Simulation summary

HISS predicts that Os on Al's site in alpha-Al2O3 (R-3c) (net spin 3 μB at charge +2 and 2 μB at charge +1) (remark: such values missed their lab check) has a free-to-bound emission linewidth at 0 K (electron capture in charge state +2) of 0.74 eV and a FWHM at 0 K of the luminescence from hole capture by a centre of charge +1 of 0.74 eV.
PBE0-D3(BJ)//ωB97X-D3(BJ) gives gaseous In(MeCp)Me (name: methyl(methylcyclopentadienyl)indium) (remark: not checked against measurements) a vertical ionization energy of 6.44 eV, an AIE of 5.73 eV, a vertical EA of 0.90 eV, an EA (adiabatic, to the rearranged anion) of 1.67 eV and a vertical electron detachment energy of the rearranged anion of 2.28 eV.
transition-state theory on HSE06-D3(BJ) on r²SCAN+rVV10 geometries gives one Ne atom on free-standing graphene with a divacancy whose 4 rim atoms are replaced by O (remark: not checked against measurements; rough, by a factor of ten or more; no tunnelling) a log10 k (through-sheet barrier-crossing rate k in s⁻¹ per opening, from gas at 1 bar, 25 °C) of -41.0 and a log10 k (through-sheet barrier-crossing rate k in s⁻¹ per opening, from gas at 1 bar, 400 °C) of -14.9.
HSE06 (relaxed in HSE06) predicts that oxygen vacancy in amorphous indium–gallium–zinc oxide (In:Ga:Zn atomic ratio 2:3:1) (mean over samples) (remark: a learned potential made the glass; not checked against measurements; the RPA puts such levels lower in energy) has a defect level +2/0 below EC (positive = below the CBM), with each charge state at its minimum-energy site of -0.11 eV.
PBEsol ΔSCF on r²SCAN+rVV10 geometries gives a surface Ru atom (bonded to 6 Al and 4 Ru, and to Si and Cl of the adsorbate; 0.2 Å above the adsorbate-free surface's top heavy atom; one of 2 alike) beside reacted SiMeCl3 (split into CH3Si (on Al and Ru) and 3 × Cl (on Al and Ru)) on bare RuAl(110) (coverage 1.00 per nm²) (remark: its lab check passed, but had no case like this; its calibration, in a metal, may not carry over; other products may be lower) a Ru 3d5/2 binding energy (referenced to the Fermi level, calibrated to one measured line) of 279.10 eV.
TASK on r²SCAN geometries gives GaAs (F-43m) with Si on 1.56% of the Ga sites (3.4×10²⁰ cm⁻³) (periodic array of neutral dopants, at the undoped r2SCAN lattice, no spin-orbit coupling) (remark: the same calculation in HSE06 missed its lab check) a computed electron-induced band gap change in the pristine host (jellium model, equal carrier density) of -0.006 eV.
r²SCAN on HSE06 geometries predicts that a nearest-neighbor H_i–Sn_Si pair in quartz (SiO2) (No. 154) (charge 0, spin 1/2, about C1 symmetry, nucleus: Si with 4 O at 1.59 to 1.62 Å, 3.3 Å from the atom with the most spin) has a spin density integrated over the atom's Voronoi cell of 0.005 electrons.
r²SCAN-D4//ωB97X-D3(BJ) gives the gas-phase reaction e + Ru(CO)3(PF3) → CO⁺ + Ru(CO)2(PF3) + 2e (remark: not checked against measurements) a thermochemical reaction threshold ΔE(0 K) of 15.77 eV.
GGA-PBEsol gives a perovskite BaTiO3 supercell of 8 formula units with 2 Ti replaced by Y and 1 O removed (lowest arrangement found, stress-free, space group P1, pseudocubic axes a ≤ b ≤ c) (remark: not checked against measurements) a unit cell parameter a of 4.083 Å, a cell length b of 4.086 Å, a length of lattice vector c of 4.112 Å, a volume per formula unit of 68.59 Å³, a mean interoctahedral B–X–B bond angle of 169.7 deg and a max. cell-angle deviation from 90° of 0.3 deg.
RPBE + Boltzmann transport predicts that Al8Mo3 (C2/m) (remark: the same calculation in r2SCAN missed its lab check; it has a gap in HSE06, so may be no metal) has a phonon-limited electrical resistivity along the a axis at 295 K, ρxx of 196 μΩ·cm, an intrinsic (phonon) resistivity ρyy along b at 295 K of 372 μΩ·cm, a ρzz at 295 K (phonon-limited) of 208 μΩ·cm, an electron–phonon-limited resistivity ρxz(295 K) of -51.1 μΩ·cm and a direction-averaged phonon-limited resistivity at 295 K of 226 μΩ·cm.
r2SCAN meta-GGA predicts that a nearest-neighbor H_i–Ca_Hf pair in monoclinic HfO2 (charge -1, C1 symmetry, local vibrational mode: the 3rd highest of 3, a bend or wag of H across its bond to O) (remark: may lie within the host's longitudinal optical band) has a harmonic frequency of 835 1/cm.
optB88-vdW//rev-vdW-DF2 gives COOH(a) → COH(a) + O(a) on the W(110) facet (remark: not checked against measurements) a surface reaction energy ΔE, each adsorbate in its own cell of -1.67 eV.
r2SCAN meta-GGA gives F interstitial in 2:1:1 (In:Ga:Zn) amorphous In-Ga-Zn oxide (at a site where it rests at charge -1 as a fluoride ion, with F bonded to Ga at 2.03 Å, In at 2.31 Å, Zn at 2.32 Å, Fermi level at the conduction band minimum, against ½F2) (remark: a learned potential made the glass; not checked against measurements; one site in one model) a defect formation energy, q = -1 of -2.79 eV.
HSE06 (relaxed in HSE06) predicts that interstitial O in amorphous In2O3 (at a site where it rests at charge 0 as a peroxide ion, with O bonded to In at 2.23 Å, In at 2.31 Å, In at 2.49 Å, and O bonded to In at 2.16 Å, In at 2.43 Å) (remark: a learned potential made the glass; not checked against measurements, and a related check on crystals missed; one site in one model) has a transition level ε(0/-) measured down from the CBM of 0.15 eV, a transition level ε(-/2-) measured down from the CBM of 0.82 eV, a transition level ε(0/2-) measured from the VBM of 1.56 eV, a transition level ε(0/-) measured from the VBM of 1.89 eV and a transition level ε(-/2-) measured from the VBM of 1.23 eV.
r²SCAN with HSE06 band edges predicts that interstitial Ru in zinc-blende AlP (F-43m) (remark: a lower state may be missing; a further charge may be stable; a charge may not be stable) has a lowest thermodynamically stable charge state of -2 e.
HSE06 on r²SCAN geometries gives InGaZnO4 (R3m) with Zr on 25% of the Ga sites (3.1×10²¹ cm⁻³) (crystal with Ga and Zn in separate layers, periodic array of neutral dopants, at the undoped r2SCAN lattice, no spin-orbit coupling) (remark: this method missed its lab check; the Fermi level is uncertain) a Fermi energy measured from the top of the valence band of 4.959 eV and a shift of the absorption edge to higher energy of 1.970 eV.
r²SCAN+rVV10//rev-vdW-DF2 gives the reaction Ni(CO)4* → Ni(CO)3* + CO* on Al/Ni-terminated NiAl(110) precovered with 6.4 CO per nm² (0.94 nm² cell) (remark: the same calculation in rev-vdW-DF2 missed its lab check on clean surfaces' barriers) an activation barrier relative to the adsorbed reactant of 0.19 eV.
ωB97M-V//ωB97X-D3(BJ) predicts that the gas-phase dissociative ionization e⁻ + NEt2 → CH3CHNCH2CH3⁺ + H + 2 e⁻ (parent molecule: diethylaminyl radical) (remark: not checked against measurements) has a thermochemical reaction threshold ΔE(0 K) of 9.81 eV.
r2SCAN meta-GGA gives an O vacancy with added 2 H near the interface of amorphous Al2O3 on amorphous InGaZnO4 (1.5 Å into the amorphous InGaZnO4 from interface 1) (remark: one site in one model; a metastable level in HSE06; the glass itself may hold the carrier; the passivant doesn't stay bonded at the defect; the same calculation in HSE06 missed its lab check) a (+3/+2) charge transition level above the VBM of amorphous InGaZnO4 of 0.27 eV.
HSE06 on r²SCAN+rVV10 geometries gives wurtzite AlN with Yb on 8.33% of the cation sites (stress-free, one quasi-random Al44Yb4N48 cell, lowest unconstrained path found for polarization reversal in 48 formula units) (remark: not checked against measurements) a switching barrier Eb of 71.5 meV per formula unit.
transition-state theory on rev-vdW-DF2//r²SCAN+rVV10 predicts that MoCl5 adsorbed on amorphous WO3 with 4.1 OH per nm² (a model of tungsten's native oxide) (1.46 nm² cell) (remark: not checked against measurements; one patch of a glass that a learned potential made) has an Arrhenius activation energy of molecular desorption at 250 °C of 1.09 eV, a log10 of the rate constant for non-dissociative desorption in s⁻¹ at 150 °C of 5.1, a log10 of the rate constant for non-dissociative desorption in s⁻¹ at 250 °C of 7.6, a log10 of the rate constant for non-dissociative desorption in s⁻¹ at 350 °C of 9.3 and a log10 of the rate constant for non-dissociative desorption in s⁻¹ at 450 °C of 10.5.
transition-state theory on r²SCAN+rVV10 gives trimethylgallium adsorbed on bare TiN(100) (1.16 nm² cell) (remark: not checked against measurements) an Arrhenius activation energy of molecular desorption at 250 °C of 1.47 eV, a log10 of the pre-exponential for desorption of the adsorbed molecule without reaction, in s⁻¹, at 250 °C of 18.9, a log10 of the rate constant for non-dissociative desorption in s⁻¹ at 150 °C of 1.3, a log10 of the rate constant for non-dissociative desorption in s⁻¹ at 250 °C of 4.7, a log10 of the rate constant for non-dissociative desorption in s⁻¹ at 350 °C of 7.0 and a log10 of the rate constant for non-dissociative desorption in s⁻¹ at 450 °C of 8.6.
r²SCAN+rVV10//rev-vdW-DF2 gives MoO(NH)Cl* → MoO(HCl)N* on the Mo/N-terminated β-Mo2N(001) surface (remark: the same calculation in rev-vdW-DF2 missed its lab check) an activation barrier relative to the adsorbed reactant of 2.65 eV.
r²SCAN + T-matrix and Boltzmann transport predicts that the W_Ga defect in GaN (charge +3, no free-carrier scattering, 1e20 defects/cm³, averaged over directions) (remark: this method missed its lab check on dopants that give free carriers; the defect's scattering is probably a little low) has a κL (300 K, defect IFC perturbation only) of 129 W m-1 K-1.
PBE0-D3(BJ)//ωB97X-D3(BJ) predicts that the reaction ZrCl3(NH2)(g) + e⁻ → ZrCl3⁺(g) + NH2⁻(g) + e⁻ (remark: not checked against measurements) has a thermochemical reaction threshold ΔE(0 K) of 11.43 eV.
rev-vdW-DF2 on r²SCAN+rVV10 geometries gives one CH4 molecule in hydrogenated amorphous silicon carbide (SiC:H) with 42% H (modelled as Si40C44H60) (at one cell's bottleneck, centred 1.52 Å from the nearest atom of the undisturbed glass, closest contact H to H 1.77 Å) (remark: not checked against measurements; the glass is a bond-switching model; a lower path may be missing) an ETS − E_gas for permeation (TS: highest point of the easiest path through the glass, gas: free-gas reference state) of 1.56 eV and a migration energy Em (deepest site to the peak of the lowest-barrier path across the glass) of 1.65 eV.
ωB97M-V//ωB97X-D3(BJ) gives gaseous MoI (name: molybdenum monoiodide) a cation energy change on optimisation from the neutral molecule's geometry of -0.03 eV and an energy of the optimised anion relative to the vertically formed anion of -0.20 eV.
RPBE//r²SCAN+rVV10 gives the etch step (*Si)2(*SiH)SiH + MeOH(g) → (*Si)2(*SiH)Si(OCH3) + H2(g) (MeOH replacing H) on Si(100)-(2×1):H with one H on each dimer atom (1.18 nm² cell) (remark: not checked against measurements) a binding energy of the reactant on the surface before reaction (negative if bound) of 0.20 eV, a ΔE_rxn (separated reactants → separated products) of -0.31 eV, a reaction energy from the separated reactants to the adsorbed products, before desorption of -0.27 eV and a desorption energy of the volatile product of -0.04 eV.
ωB97M-V/SMD//B3LYP-D4 gives the cleavage of the Si–O bond by H3PO4 in water for the SiF3-OSi(OH)F2 cluster model of SiO2 (3 further explicit waters, etchant at 1 mol/L, associative path) (remark: this method missed its lab check) a gas-phase electronic term ΔE‡_gas of the Gibbs energy of activation at 25 °C of 122.6 kJ mol⁻¹, an implicit solvation term in ΔG‡ (25 °C) of -83.5 kJ mol⁻¹, a zero-point correction to the Gibbs free energy barrier at 25 °C of 4.4 kJ mol⁻¹, a thermal enthalpy correction to ΔG‡ (excluding ZPE) at 25 °C of -3.0 kJ mol⁻¹ and an entropic contribution (−TΔS‡) to the Gibbs free energy of activation at 25 °C of 7.2 kJ mol⁻¹.
rev-vdW-DF2 predicts that the reaction Ru(tmm)(CO)3* + O* → Ru(CH2C(CH)CH2)(CO)3* + OH* on Ru(0001) (tmm: trimethylenemethane) (remark: this method missed its lab check) has an energy barrier measured from the isolated adsorbed reactants of 1.50 eV.
B2GP-PLYP-D3(BJ)//ωB97X-D3(BJ) gives gaseous SnMe(SiH3) (name: methyl(silyl)tin) (remark: not checked against measurements) a vertical ionization energy of 7.97 eV, an ionization energy (adiabatic, cation rearranged) of 7.06 eV, a vertical EA of 1.20 eV, an adiabatic electron affinity (AEA) of 1.32 eV and a vertical electron detachment energy of the anion of 1.38 eV.
r²SCAN ΔSCF on r²SCAN+rVV10 geometries gives a Cl atom (bonded to Hf, and to Zr of the surface; one of 2 alike) of intact adsorbed HfCl4 on hydroxylated monoclinic ZrO2(-111), with 4.5 bridging OH per nm² (coverage 0.75 per nm²) (remark: not checked against measurements; a bond of the surface opens) a Cl 2p3/2 BE shift (reference: Cl attached to Hf in HfCl4 vapor) of -2.59 eV, a ΔBE_initial(Cl 2p3/2) vs. Cl bonded to Hf in HfCl4(g) of -1.29 eV and a final-state contribution to the Cl 2p3/2 core-level shift relative to Cl bonded to Hf in gas-phase HfCl4 of -1.30 eV.